Computed values

1. Ti₀.₅Hf₀.₅N (Fm3̄m, #225), random alloy: DFT-r2SCAN mixing enthalpy ΔH_mix 20.7 meV/atom, interaction parameter of mixing Ω_mix 0.165 eV per shared site, crystallographic density D_x 9.92 g/cm^3, unit-cell volume increase over the Vegard value 1.4 %
2. Ir0.254Pd0.746 (Fm-3m), random alloy: DFT-r2SCAN mixing enthalpy ΔH_mix 93.2 meV/atom, interaction parameter of mixing Ω_mix 0.492 eV per shared site, net spin magnetic moment per atom 0.13 μ_B/atom, crystallographic density D_x 14.5 g/cm^3, unit-cell volume increase over the Vegard value -0.6 %
3. Sc₂.₅Hf₂.₅Ge₄ (Pnma, #62), random alloy: DFT-r2SCAN mixing enthalpy ΔH_mix 16.6 meV/atom, interaction parameter of mixing Ω_mix 0.119 eV per shared site, net spin magnetic moment per atom 0.00 μ_B/atom, crystallographic density D_x 8.19 g/cm^3, unit-cell volume increase over the Vegard value -0.3 %
4. ScAs₀.₅S₀.₅ (Fm3̄m, #225), random alloy: DFT-r2SCAN mixing enthalpy ΔH_mix -20.3 meV/atom, interaction parameter of mixing Ω_mix -0.163 eV per shared site, crystallographic density D_x 4.27 g/cm^3, unit-cell volume increase over the Vegard value 0.4 %
5. CaAl₀.₇₅V₁.₂₅O₄ (Pnma, #62), random alloy: r2SCAN+U mixing enthalpy ΔH_mix 11.1 meV/atom, interaction parameter of mixing Ω_mix 0.165 eV per shared site, crystallographic density D_x 4.39 g/cm^3, unit-cell volume increase over the Vegard value 0.1 %
6. Pt₀.₂₅Zn₀.₇₅O (P6₃mc, #186), random alloy: DFT-r2SCAN (remark: The cell didn't keep the structure that is given, since its atoms moved up to 1.2 Å from their sites, so its values are those of a distorted form) mixing enthalpy ΔH_mix 54.4 meV/atom, interaction parameter of mixing Ω_mix 0.580 eV per shared site, crystallographic density D_x 7.74 g/cm^3, unit-cell volume increase over the Vegard value 1.4 %
7. MgCr₀.₂₅Mo₀.₇₅O₄ (C2/m, #12), random alloy: DFT-r2SCAN mixing enthalpy ΔH_mix 3.5 meV/atom, interaction parameter of mixing Ω_mix 0.112 eV per shared site, crystallographic density D_x 3.66 g/cm^3, unit-cell volume increase over the Vegard value 0.0 %
8. Al0.933Mn0.067Sb (F-43m), random alloy: r2SCAN+rVV10 mixing enthalpy ΔH_mix 8.7 meV/atom, interaction parameter of mixing Ω_mix 0.279 eV per shared site, net spin magnetic moment per atom 0.13 μ_B/atom, crystallographic density D_x 4.28 g/cm^3, unit-cell volume increase over the Vegard value 0.1 %